Calculated properties

wurtzite AlN, pair made of zinc at the aluminum position and sulfur at the nitrogen position, charge +1, spin 1/2, about Cs symmetry, nucleus: Al with 4 N at 1.89 to 1.91 Å, 1.91 Å from the atom with the most spin by PBEsol on HSE06 geometries → ²⁷Al nuclear quadrupole coupling constant (NQCC) 2.71 MHz, net spin within the atom's Voronoi cell 0.000 electrons
alpha-Al<sub>2</sub>O<sub>3</sub>, pair made of yttrium at the aluminum position and nitrogen at the oxygen position, charge 0, spin 1/2, about C1 symmetry, nucleus: Al with 5 O at 1.86 to 2.00 Å and 1 N at 1.88 Å, 1.88 Å from the atom with the most spin by r²SCAN on HSE06 geometries → ²⁷Al nuclear quadrupole coupling constant (NQCC) -7.50 MHz, net spin within the atom's Voronoi cell -0.002 electrons